| formula | space group | system | functional | remark | work function Φ [eV] |
|---|---|---|---|---|---|
| La8Ag2Al | C2/m | (110) surface, 14.8 Å film | r²SCAN | - | 2.72 |
| Mg2LaZn2Sn2 | - | (11-20) film, about 9 Å thick (on the ordered crystal's own axes) | SOGGA | - | 3.84 |
| ScIrSn (10-10) | P-62m, No. 189 | 13.0 Å thin film | r2SCAN+D3(BJ) | - | 4.10 |
| Ca3YZr2N6 (010) | C2/m, No. 12 | 15.1 Å thin film | LDA | - | 3.65 |
| LaPd4In2 (101) | I4/mmm, No. 139 | 13.1 Å thin film | optB88-vdW | - | 4.61 |
| LaRu2B2 | - | (010)-oriented slab, ~9 Å thick | BEEF-vdW | - | 4.18 |
| GeBiGaTe4 | R3m, No. 160 | ultrathin sheet, 2L | LDA | doubtful | 4.86 |
| ScZr2N3 (10-10) | P-3m1, No. 164 | 11.1 Å thin film | optB86b-vdW | - | 4.14 |